Computed values

GaP in R-3m, +2.4% biaxial strain in the (0001) plane | DFT-PBEsol | strain perpendicular to the (0001) plane: -0.730 %
BiFe2AlO6 in R3, -1.5% biaxial strain in the (0001) plane | DFT-PBE | strain perpendicular to the (0001) plane: 1.621 %
WMoN2 in P63/mmc, no. 194, -1.5% equibiaxial strain in (0001) | DFT-r2SCAN | strain perpendicular to the (0001) plane: 0.825 %
Fe6SnAs in P-6m2, no. 187, -2% equibiaxial strain in (0001) | DFT-PBE | strain perpendicular to the (0001) plane: 1.554 %